compound; space group; theory; result
Ti₂ZrH₄; Fd3̄m; r²SCAN; "Vzz(Zr) 0.00 ×10²¹ V/m²; Vzz(Ti) -3.24 ×10²¹ V/m²; (Vxx − Vyy)/Vzz at the Ti site 0.00; Ti NQCC (absolute value) 19.4 MHz; highest Ti NQR frequency 4.15 MHz; Vzz(H) 0.28 ×10²¹ V/m²"
LaCuAl4; Cmcm; r²SCAN; "Vzz(La) 7.15 ×10²¹ V/m²; (Vxx − Vyy)/Vzz at the La site 0.67; La NQCC (absolute value) 35.6 MHz; highest La NQR frequency 7.27 MHz; Vzz(Cu) 0.91 ×10²¹ V/m²; (Vxx − Vyy)/Vzz at the Cu site 0.45"
Ir₄InTe₈; F4̄3m; r2SCAN+rVV10; Vzz(In) 0.00 ×10²¹ V/m²
AlRu₂LaC; Cmcm; r²SCAN; "Vzz(La) -6.97 ×10²¹ V/m²; (Vxx − Vyy)/Vzz at the La site 0.63; La NQCC (absolute value) 34.7 MHz; highest La NQR frequency 7.13 MHz; Vzz(Ru) 3.10 ×10²¹ V/m²; (Vxx − Vyy)/Vzz at the Ru site 0.84"
YPSe3S; P-1; r2SCAN+rVV10; "Vzz(Y) -2.48 ×10²¹ V/m²; (Vxx − Vyy)/Vzz at the Y site 0.99; Vzz(P) -1.66 ×10²¹ V/m²; (Vxx − Vyy)/Vzz at the P site 0.44; Vzz(S) 17.5 ×10²¹ V/m²; (Vxx − Vyy)/Vzz at the S site 0.08"
YNiAl6; P4/mmm; r²SCAN; "Vzz(Y) 5.51 ×10²¹ V/m²; (Vxx − Vyy)/Vzz at the Y site 0.00; Vzz(Ni) 0.90 ×10²¹ V/m²; (Vxx − Vyy)/Vzz at the Ni site 0.00; Ni NQCC (absolute value) 3.51 MHz; highest Ni NQR frequency 1.75 MHz"
Ni₇Si₂P₅; Pbcn; r²SCAN; "Vzz(Si) -4.50 ×10²¹ V/m²; (Vxx − Vyy)/Vzz at the Si site 0.83"
AuCuIrMg₃Y₃; P6̄; r²SCAN; "Vzz(Cu) 0.78 ×10²¹ V/m²; (Vxx − Vyy)/Vzz at the Cu site 0.00; Cu NQCC (absolute value) 4.14 MHz; highest Cu NQR frequency 2.07 MHz"
FrCrF4; P-62m; r2SCAN+U; "Vzz(Fr) -9.89 ×10²¹ V/m²; (Vxx − Vyy)/Vzz at the Fr site 0.35; Vzz(Cr) 4.11 ×10²¹ V/m²; (Vxx − Vyy)/Vzz at the Cr site 0.01; Cr NQCC (absolute value) 14.9 MHz; highest Cr NQR frequency 7.45 MHz"
Ag₃Gd₂CsTe₅; Cmcm; r2SCAN+rVV10; "Vzz(Cs) 3.95 ×10²¹ V/m²; (Vxx − Vyy)/Vzz at the Cs site 0.47; Cs NQCC (absolute value) 0.328 MHz; highest Cs NQR frequency 0.069 MHz; Vzz(Gd) -4.96 ×10²¹ V/m²; (Vxx − Vyy)/Vzz at the Gd site 0.42"
InSr₃Ge₃; C2/m; r²SCAN; "Vzz(In) 3.98 ×10²¹ V/m²; (Vxx − Vyy)/Vzz at the In site 0.02; In NQCC (absolute value) 74.4 MHz; highest In NQR frequency 12.4 MHz"
Ga₃Ir₄TiY₂; P4̄m2; r²SCAN; "Vzz(Y) 0.75 ×10²¹ V/m²; (Vxx − Vyy)/Vzz at the Y site 0.58; Vzz(Ti) 0.37 ×10²¹ V/m²; (Vxx − Vyy)/Vzz at the Ti site 0.00; Ti NQCC (absolute value) 2.22 MHz; highest Ti NQR frequency 0.477 MHz"
C₁₈H₁₆O₅S; P1̄; r2SCAN+rVV10; "Vzz(S) -18.5 ×10²¹ V/m²; (Vxx − Vyy)/Vzz at the S site 0.20; S NQCC (absolute value) 31.0 MHz; highest S NQR frequency 15.6 MHz"
AgGdBaTe₂Se; Cmcm; r2SCAN+rVV10; "Vzz(Se) 8.34 ×10²¹ V/m²; (Vxx − Vyy)/Vzz at the Se site 0.96"
In₂SeS₂; P3̄m1; r2SCAN+rVV10; "Vzz(S) -5.03 ×10²¹ V/m²; (Vxx − Vyy)/Vzz at the S site 0.00; S NQCC (absolute value) 8.44 MHz; highest S NQR frequency 4.22 MHz"
LaCo2SiC; Cmcm; r²SCAN; "Vzz(La) -9.66 ×10²¹ V/m²; (Vxx − Vyy)/Vzz at the La site 0.05; La NQCC (absolute value) 48.1 MHz; highest La NQR frequency 10.3 MHz; Vzz(Co) 4.51 ×10²¹ V/m²; (Vxx − Vyy)/Vzz at the Co site 0.37"
Ga₂InLa₂; Cmmm; r²SCAN; "Vzz(La) 9.09 ×10²¹ V/m²; (Vxx − Vyy)/Vzz at the La site 0.49; La NQCC (absolute value) 45.3 MHz; highest La NQR frequency 9.46 MHz; Vzz(In) 5.26 ×10²¹ V/m²; (Vxx − Vyy)/Vzz at the In site 0.22"
In₂Y₂Sr; P4/mbm; r²SCAN; "Vzz(In) -10.5 ×10²¹ V/m²; (Vxx − Vyy)/Vzz at the In site 0.75; In NQCC (absolute value) 196 MHz; highest In NQR frequency 31.2 MHz"
TiTeSe₄; Imma; r2SCAN+rVV10; "Vzz(Ti) 1.00 ×10²¹ V/m²; (Vxx − Vyy)/Vzz at the Ti site 0.17; Ti NQCC (absolute value) 5.99 MHz; highest Ti NQR frequency 1.28 MHz; Vzz(Te) -5.96 ×10²¹ V/m²; (Vxx − Vyy)/Vzz at the Te site 0.45"
Ca3Au7Si2; P2/m; r²SCAN; "Vzz(Si) 0.80 ×10²¹ V/m²; (Vxx − Vyy)/Vzz at the Si site 0.04"
MnFeAl4; P4/mmm; r²SCAN; "Vzz(Mn) 1.11 ×10²¹ V/m²; (Vxx − Vyy)/Vzz at the Mn site 0.21; Mn NQCC (absolute value) 8.87 MHz; highest Mn NQR frequency 2.64 MHz; Vzz(Fe) -2.43 ×10²¹ V/m²; (Vxx − Vyy)/Vzz at the Fe site 0.00"
Zn₁₃Yb; Fm3̄c; r²SCAN; Vzz(Yb) 0.00 ×10²¹ V/m²
RhSr₂F₇; P2₁/c; r²SCAN; "Vzz(Rh) -2.88 ×10²¹ V/m²; (Vxx − Vyy)/Vzz at the Rh site 0.42"
Rh₂NiLaB; P4/mmm; r²SCAN; "Vzz(Ni) 1.21 ×10²¹ V/m²; (Vxx − Vyy)/Vzz at the Ni site 0.00; Ni NQCC (absolute value) 4.75 MHz; highest Ni NQR frequency 2.37 MHz; Vzz(Rh) -6.57 ×10²¹ V/m²; (Vxx − Vyy)/Vzz at the Rh site 0.17"
Ba₈P₅Se; I4̄; r2SCAN+rVV10; "Vzz(Se) 3.28 ×10²¹ V/m²; (Vxx − Vyy)/Vzz at the Se site 0.00"
C7H11NNiO8; P-1; r2SCAN+U+rVV10; "Vzz(N) -7.37 ×10²¹ V/m²; (Vxx − Vyy)/Vzz at the N site 0.25; N NQCC (absolute value) 3.64 MHz; highest N NQR frequency 2.96 MHz"
Fe₉Nb₂Zr; R3̄m; r²SCAN; "Vzz(Zr) 6.72 ×10²¹ V/m²; (Vxx − Vyy)/Vzz at the Zr site 0.00; Zr NQCC (absolute value) 28.6 MHz; highest Zr NQR frequency 8.58 MHz; Vzz(Nb) 2.04 ×10²¹ V/m²; (Vxx − Vyy)/Vzz at the Nb site 0.00"
Pt₂BiO₄; I4₁/a; r²SCAN; "Vzz(Bi) 21.5 ×10²¹ V/m²; (Vxx − Vyy)/Vzz at the Bi site 0.00; Bi NQCC (absolute value) 220 MHz; highest Bi NQR frequency 36.6 MHz; Vzz(O) -6.75 ×10²¹ V/m²; (Vxx − Vyy)/Vzz at the O site 0.76"
ScZn3; Pnma; r²SCAN; "Vzz(Sc) 1.23 ×10²¹ V/m²; (Vxx − Vyy)/Vzz at the Sc site 0.23; Sc NQCC (absolute value) 6.53 MHz; highest Sc NQR frequency 1.39 MHz"
Ca₂TlCs₃Br₉; P3̄m1; r2SCAN+rVV10; "Vzz(Tl) -0.27 ×10²¹ V/m²; (Vxx − Vyy)/Vzz at the Tl site 0.92; Vzz(Ca) 0.127 ×10²¹ V/m²; (Vxx − Vyy)/Vzz at the Ca site 0.50; Ca NQCC (absolute value) 0.125 MHz; highest Ca NQR frequency 0.026 MHz"
CaCoRuC2; I-4m2; r²SCAN; "Vzz(C) 0.54 ×10²¹ V/m²; (Vxx − Vyy)/Vzz at the C site 1"
C₄H₆CdO₆; P1̄; r2SCAN+rVV10; "Vzz(Cd) 7.94 ×10²¹ V/m²; (Vxx − Vyy)/Vzz at the Cd site 0.23"